DFT results

When v_Rh× in Ca2Rh3As (R-3m, no. 166) (supercell of 24 atoms) is calculated with r2SCAN meta-GGA, the density of states within about 0.4 eV of the Fermi energy is 0.472 states/eV per atom.
We ran HSEsol on Zn7Al (C2/m) and found that its density of states within about 0.4 eV of the Fermi energy is 0.287 states/eV per atom.
We ran vdW-DF-cx on Y_Ag× in B2 YAg (supercell of 32 atoms) and found that its density of states within about 0.4 eV of the Fermi energy is 0.988 states/eV per atom.
We ran r2SCAN meta-GGA on ordered Mg0.5Zn1.5RhSi (P3m1, no. 156) and found that its density of states within about 0.4 eV of the Fermi energy is 0.191 states/eV per atom.
When Cu_Mg in Mg2Ga5 (I4/mmm, no. 139) (1 out of 12) is calculated with r2SCAN+SOC, the density of states within about 0.4 eV of the Fermi energy is 0.246 states/eV per atom.
We ran GGA-PBEsol on In_Zn in MgHfZn2 (Fm-3m, no. 225) (1 out of 16) and found that its density of states within about 0.4 eV of the Fermi energy is 0.383 states/eV per atom.
When Ti5Rh3 (Im-3m, no. 229) is calculated with optB88-vdW, the density of states within about 0.4 eV of the Fermi energy is 1.092 states/eV per atom.
When Ga_Co in Heusler FeCo2Ge (1 out of 16) is calculated with r2SCAN meta-GGA, the density of states within about 0.4 eV of the Fermi energy is 0.390 states/eV per atom, the near-EF spin polarization is -28.34 %, the total spin moment ms of the cell is 47.95 Bohr magnetons and the maximum site-projected spin moment is 3.191 Bohr magnetons.
We ran HISS on Bi_Sc in Sc2SbSe (R-3m, no. 166) (1 out of 14) and found that its density of states within about 0.4 eV of the Fermi energy is 0.374 states/eV per atom.
When a neutral Ba-on-Ca antisite in BaCaMgZn (F-43m) (32-atom cell) is calculated with PBEsol+D3(BJ), the density of states within about 0.4 eV of the Fermi energy is 0.858 states/eV per atom.
When Hf2TaWSi2 (Pmn2_1, no. 31) is calculated with r2SCAN meta-GGA, the density of states within about 0.4 eV of the Fermi energy is 0.239 states/eV per atom.
When a neutral Pd vacancy (site 3 of 3) in FePd3 (I4/mmm) (32-atom cell) is calculated with r2SCAN meta-GGA, the density of states within about 0.4 eV of the Fermi energy is 0.640 states/eV per atom, the near-EF spin polarization is -40.94 %, the total spin moment ms of the cell is 34.39 Bohr magnetons and the maximum site-projected spin moment is 3.591 Bohr magnetons.
We ran GGA-PBEsol on Li_i× in Li2ReO3 (R-3c, no. 167) (supercell of 48 atoms) (remark: doubtful) and found that its density of states within about 0.4 eV of the Fermi energy is 0.294 states/eV per atom, its near-EF spin polarization is 2.03 %, its total spin moment ms of the cell is 0.290 Bohr magnetons and its maximum site-projected spin moment is 1.008 Bohr magnetons.
When Au_Pt (next to 3 Al and 5 Ru) in Ru3Pt4NiAl4 (Cm, no. 8) (1 out of 12) is calculated with GGA-PBEsol, the density of states within about 0.4 eV of the Fermi energy is 0.750 states/eV per atom.
When CoPtSe4 (P1, no. 1) is calculated with r2SCAN+rVV10, the density of states within about 0.4 eV of the Fermi energy is 0.370 states/eV per atom.
We ran SCAN+rVV10 on I_Se (site 1 of 5) in ordered NbWS1.5Se2.5 (Pm, no. 6) (1 out of 10) and found that its density of states within about 0.4 eV of the Fermi energy is 0.353 states/eV per atom.